First-principles data

Crystal & Symmetry & System & Functional & Result \\
\hline
Nb2Ru2Au & P4/mbm, no. 127 & point defect Cu_Au, 1 in 6 & r²SCAN & lattice parameter a 7.340 Å; length of lattice vector c 3.044 Å; ⟨d⟩ from the doped site to its 14 NNs 3.026 Å; relative variation of the volume per atom -0.484 % \\
hexagonal cadmium selenide & - & point defect Hg_Cd, 1 in 18 & r²SCAN & lattice parameter a 4.342 Å; length of lattice vector c 7.083 Å; ⟨d⟩ from the doped site to its 4 NNs 2.678 Å; relative variation of the volume per atom 0.153 % \\